Calculated properties

crystal & system & method & remark & result \\
\hline
amorphous In-Ga oxide (In:Ga = 3:1) & O atom (bonded to 3 In; 3.95 Å from the defect) at interstitial H (charge -1; as a hydroxyl; nearest metals In at 2.4 Å, In at 2.6 Å, In at 2.8 Å, In at 2.8 Å and In at 3.5 Å) & HSE06 on r2SCAN geometries & such values missed their lab check; a learned potential made the glass; it may ionize in a larger cell; metals trap two of the electrons, and in HSE06 such forms are almost never as stable as charge +1; includes a lasting rearrangement of the glass & ¹⁷O quadrupole coupling C_Q (eQV_zz/h) 4.22 MHz \\
amorphous multicomponent oxide with In, Ga and Zn cations in a mole ratio of 1:4:1 & O atom (bonded to 1 In and 2 Ga at 1.84 to 2.17 Å), quenched, defect-free, sample ID 8 & r2SCAN with semicore states & such values missed their lab check; a learned potential made the glass & ¹⁷O quadrupole coupling C_Q (eQV_zz/h) 3.77 MHz \\
amorphous In-Ga-Zn oxide (In:Ga:Zn = 1:3:6) & O atom (bonded to 1 Ga and 2 Zn; 3.14 Å from the defect) at an O vacancy holding one H (charge +1; as H on metal; the missing O was bonded to 1 Ga and 3 Zn; nearest metals Ga at 1.8 Å, Zn at 2.0 Å, Zn at 2.3 Å, Zn at 2.8 Å and Ga at 3.4 Å) & HSE06 on r2SCAN geometries & such values missed their lab check; a learned potential made the glass & ¹⁷O quadrupole coupling C_Q (eQV_zz/h) 5.48 MHz \\
amorphous Ga2O3 & O atom (bonded to 3 Ga; 3.05 Å from the defect) at an O vacancy (charge 0; the missing O was bonded to 3 Ga; nearest metals Ga at 1.6 Å, Ga at 1.6 Å, Ga at 2.7 Å, Ga at 3.1 Å and Ga at 3.6 Å) & HSE06 on r2SCAN geometries & such values missed their lab check; a learned potential made the glass & ¹⁷O quadrupole coupling C_Q (eQV_zz/h) 6.41 MHz \\
a-In-Ga-O (cation ratio In:Ga = 1:1) & O atom (bonded to 3 In at 2.05 to 2.13 Å), quenched, defect-free, sample ID 7 & LAK on r2SCAN geometries & such values missed their lab check; a learned potential made the glass & ¹⁷O quadrupole coupling C_Q (eQV_zz/h) 4.64 MHz \\
amorphous In-Ga-Zn oxide (In:Ga:Zn = 3:2:1) & O atom (bonded to 2 In and 1 Ga; 3.35 Å from the defect) at an O vacancy (charge +2; the missing O was bonded to 2 In and 1 Ga; nearest metals Ga at 2.1 Å, In at 2.4 Å, In at 2.4 Å, In at 3.5 Å and Ga at 3.7 Å) & r2SCAN & such values missed their lab check; a learned potential made the glass & ¹⁷O quadrupole coupling C_Q (eQV_zz/h) 5.47 MHz; asymmetry parameter of the nuclear quadrupole interaction 0.20 \\
amorphous In-Ga-Zn oxide (In:Ga:Zn = 10:1:1) & O atom (bonded to 3 In; 3.77 Å from the defect) at interstitial H (charge -1; as a hydroxyl; nearest metals In at 2.4 Å, In at 2.7 Å, In at 2.8 Å, Ga at 2.9 Å and In at 3.4 Å) & r2SCAN & such values missed their lab check; a learned potential made the glass; the structure isn't a minimum in HSE06; it may ionize in a larger cell; metals trap two of the electrons, and in HSE06 such forms are almost never as stable as charge +1; includes a lasting rearrangement of the glass & ¹⁷O quadrupole coupling C_Q (eQV_zz/h) 4.16 MHz; asymmetry parameter of the nuclear quadrupole interaction 0.89 \\
amorphous In-Zn oxide (In:Zn = 2:1) & O atom (bonded to 4 In; 3.95 Å from the defect) at interstitial H (charge +1; as a hydroxyl; nearest metals Zn at 2.4 Å, In at 2.8 Å, In at 2.8 Å, In at 2.9 Å and In at 3.2 Å) & LAK on r2SCAN geometries & such values missed their lab check; a learned potential made the glass & ¹⁷O quadrupole coupling C_Q (eQV_zz/h) -2.57 MHz \\
amorphous multicomponent oxide with In, Ga and Zn cations in a mole ratio of 2:1:1 & O atom (bonded to 1 In, 1 Ga and 1 Zn; 2.80 Å from the defect) at an O vacancy holding one H (charge +1; as H on metal; the missing O was bonded to 1 In and 2 Ga; nearest metals Ga at 1.7 Å, Ga at 2.2 Å, In at 2.3 Å, In at 3.0 Å and Zn at 3.4 Å) & HSE06 on r2SCAN geometries & such values missed their lab check; a learned potential made the glass & ¹⁷O quadrupole coupling C_Q (eQV_zz/h) 4.81 MHz \\
a-In-Zn-O (cation ratio In:Zn = 5:1) & O atom (bonded to 3 In and 1 Zn; 3.14 Å from the defect) at an O vacancy (charge 0; the missing O was bonded to 3 In; nearest metals In at 1.7 Å, In at 1.8 Å, In at 2.1 Å, In at 3.5 Å and In at 3.8 Å) & HSE06 on r2SCAN geometries & such values missed their lab check; a learned potential made the glass; it may ionize in a larger cell & ¹⁷O quadrupole coupling C_Q (eQV_zz/h) 1.43 MHz \\
a-In-Ga-O (cation ratio In:Ga = 1:2) & O atom (bonded to 2 In and 1 Ga; 3.08 Å from the defect) at an O vacancy holding one H (charge +1; as H on metal; the missing O was bonded to 1 In and 2 Ga; nearest metals Ga at 1.7 Å, In at 2.2 Å, Ga at 2.4 Å, In at 3.2 Å and Ga at 3.6 Å) & LAK on r2SCAN geometries & such values missed their lab check; a learned potential made the glass & ¹⁷O quadrupole coupling C_Q (eQV_zz/h) 4.75 MHz \\
a-Ga-Zn-O (cation ratio Ga:Zn = 2:1) & O atom (bonded to 2 Ga and 1 Zn; 2.69 Å from the defect) at an O vacancy (charge 0; the missing O was bonded to 2 Ga and 1 Zn; nearest metals Ga at 1.4 Å, Zn at 1.7 Å, Ga at 1.8 Å, Zn at 3.3 Å and Ga at 3.5 Å) & LAK on r2SCAN geometries & such values missed their lab check; a learned potential made the glass & ¹⁷O quadrupole coupling C_Q (eQV_zz/h) 4.57 MHz \\
amorphous multicomponent oxide with In, Ga and Zn cations in a mole ratio of 1:3:2 & O atom (bonded to 1 In, 2 Ga and 1 Zn; to 1 In and 2 Ga without the defect; 3.35 Å from the defect) at an O vacancy (charge 0; the missing O was bonded to 1 In and 2 Zn; nearest metals Zn at 1.8 Å, In at 1.8 Å, Zn at 1.8 Å, In at 3.4 Å and In at 3.4 Å) & r2SCAN & such values missed their lab check; a learned potential made the glass & ¹⁷O quadrupole coupling C_Q (eQV_zz/h) -3.30 MHz; asymmetry parameter of the nuclear quadrupole interaction 0.20 \\
a-In-Ga-O (cation ratio In:Ga = 2:1) & O atom (bonded to 2 In and 2 Ga; 2.31 Å from the defect) at an O vacancy holding one H (charge -1; as H on metal; the missing O was bonded to 1 In and 2 Ga; nearest metals Ga at 1.7 Å, Ga at 1.9 Å, In at 1.9 Å, In at 3.2 Å and In at 3.3 Å) & r2SCAN & such values missed their lab check; a learned potential made the glass; it may ionize in a larger cell; metals trap two of the electrons, and in HSE06 such forms are almost never as stable as charge +1; the sign means little, as η is near 1 & ¹⁷O quadrupole coupling C_Q (eQV_zz/h) -2.26 MHz; asymmetry parameter of the nuclear quadrupole interaction 0.92 \\
amorphous multicomponent oxide with In, Ga and Zn cations in a mole ratio of 3:1:2 & O atom (bonded to 1 In, 1 Ga and 2 Zn; 2.90 Å from the defect) at an O vacancy holding one H (charge -1; as H on metal; the missing O was bonded to 3 In; nearest metals In at 1.9 Å, In at 2.2 Å, In at 2.2 Å, Zn at 3.5 Å and Zn at 3.5 Å) & r2SCAN & such values missed their lab check; a learned potential made the glass; it may ionize in a larger cell; metals trap two of the electrons, and in HSE06 such forms are almost never as stable as charge +1; includes a lasting rearrangement of the glass; the sign means little, as η is near 1 & ¹⁷O quadrupole coupling C_Q (eQV_zz/h) -3.02 MHz; asymmetry parameter of the nuclear quadrupole interaction 0.99 \\
a-Ga-Zn-O (cation ratio Ga:Zn = 1:1) & O atom (bonded to 2 Ga and 1 Zn; to 2 Ga and 2 Zn without the defect; 3.43 Å from the defect) at an O vacancy holding two H (charge 0; as two H on metals; the missing O was bonded to 2 Ga and 1 Zn; nearest metals Ga at 1.7 Å, Ga at 2.0 Å, Zn at 2.4 Å, Zn at 3.0 Å and Zn at 3.3 Å) & LAK on r2SCAN geometries & such values missed their lab check; a learned potential made the glass & ¹⁷O quadrupole coupling C_Q (eQV_zz/h) 4.76 MHz \\
amorphous multicomponent oxide with In, Ga and Zn cations in a mole ratio of 4:1:1 & O atom (bonded to 2 In and 2 Ga; 2.88 Å from the defect) at interstitial H (charge +1; as a hydroxyl; nearest metals In at 2.5 Å, In at 2.6 Å, In at 2.6 Å, In at 2.7 Å and Ga at 2.8 Å) & r2SCAN & such values missed their lab check; a learned potential made the glass & ¹⁷O quadrupole coupling C_Q (eQV_zz/h) 1.03 MHz; asymmetry parameter of the nuclear quadrupole interaction 0.65 \\
amorphous Ga-Zn oxide (Ga:Zn = 1:5) & O atom (bonded to 3 Zn; 3.19 Å from the defect) at interstitial H (charge -1; as H on metal; nearest metals Zn at 1.6 Å, Zn at 1.8 Å, Zn at 3.1 Å, Zn at 3.2 Å and Ga at 3.3 Å) & r2SCAN & such values missed their lab check; a learned potential made the glass; usually not the lowest form at this charge & ¹⁷O quadrupole coupling C_Q (eQV_zz/h) 4.92 MHz; asymmetry parameter of the nuclear quadrupole interaction 0.40 \\
a-Ga-Zn-O (cation ratio Ga:Zn = 5:1) & O atom (bonded to 3 Ga; 2.99 Å from the defect) (the lower in coupling of 2 such) at interstitial H (charge -1; as H on metal; nearest metals Ga at 1.6 Å, Zn at 1.9 Å, Ga at 3.0 Å, Ga at 3.2 Å and Ga at 3.2 Å) & HSE06 on r2SCAN geometries & such values missed their lab check; a learned potential made the glass; usually not the lowest form at this charge & ¹⁷O quadrupole coupling C_Q (eQV_zz/h) 3.86 MHz \\
amorphous multicomponent oxide with In, Ga and Zn cations in a mole ratio of 5:1:6 & O atom (bonded to 3 In and 1 Zn; 2.90 Å from the defect) at interstitial H (charge -1; as a hydroxyl; nearest metals Zn at 2.3 Å, Zn at 2.6 Å, In at 2.7 Å, In at 2.9 Å and In at 2.9 Å) & HSE06 on r2SCAN geometries & such values missed their lab check; a learned potential made the glass; it may ionize in a larger cell; metals trap two of the electrons, and in HSE06 such forms are almost never as stable as charge +1; includes a lasting rearrangement of the glass & ¹⁷O quadrupole coupling C_Q (eQV_zz/h) 3.61 MHz \\
a-Ga-Zn-O (cation ratio Ga:Zn = 1:2) & O atom (of a hydroxyl; neighbours Ga at 1.96 Å (which has 6 O), Zn at 2.07 Å (4 O); H at 0.970 Å; 0.97 Å from the defect) at interstitial H (charge -1; as a hydroxyl; nearest metals Ga at 2.4 Å, Ga at 2.6 Å, Zn at 2.6 Å, Zn at 2.8 Å and Zn at 3.0 Å) & HSE06 on r2SCAN geometries & such values missed their lab check; a learned potential made the glass; metals trap two of the electrons, and in HSE06 such forms are almost never as stable as charge +1 & ¹⁷O quadrupole coupling C_Q (eQV_zz/h) -6.18 MHz; asymmetry parameter of the nuclear quadrupole interaction 0.34 \\
amorphous multicomponent oxide with In, Ga and Zn cations in a mole ratio of 3:1:1 & O atom (bonded to 2 In and 1 Zn at 1.88 to 2.08 Å), quenched, defect-free, sample ID 5 & r2SCAN with semicore states & such values missed their lab check; a learned potential made the glass & ¹⁷O quadrupole coupling C_Q (eQV_zz/h) 5.33 MHz \\
amorphous multicomponent oxide with In, Ga and Zn cations in a mole ratio of 2:1:3 & O atom (bonded to 3 In and 1 Zn; 2.28 Å from the defect) at an O vacancy (charge +2; the missing O was bonded to 2 In and 2 Zn; nearest metals Zn at 1.8 Å, In at 2.6 Å, Zn at 2.6 Å, In at 2.7 Å and In at 3.4 Å) & r2SCAN & such values missed their lab check; a learned potential made the glass; includes a lasting rearrangement of the glass & ¹⁷O quadrupole coupling C_Q (eQV_zz/h) 2.06 MHz; asymmetry parameter of the nuclear quadrupole interaction 0.85 \\
amorphous InGaZnO4 (cooled at 3 K/ps) & O atom (bonded to 3 In and 1 Ga; 3.85 Å from the defect) at an O vacancy holding one H (charge -1; as H on metal; the missing O was bonded to 1 In, 1 Ga and 1 Zn; nearest metals Zn at 1.7 Å, In at 2.0 Å, Ga at 2.6 Å, Ga at 3.4 Å and Ga at 3.6 Å) & HSE06 on r2SCAN geometries & such values missed their lab check; a learned potential made the glass; metals trap two of the electrons, and in HSE06 such forms are almost never as stable as charge +1 & ¹⁷O quadrupole coupling C_Q (eQV_zz/h) 2.01 MHz \\